melt-quenched amorphous La₂O₃–TiO₂ (37 mol% La₂O₃, 63 mol% TiO₂) / r2SCAN+rVV10 (remark: a learned potential made the glass) / harmonic heat capacity (500 K) 0.494 J/(g K) / harmonic heat capacity (600 K) 0.509 J/(g K)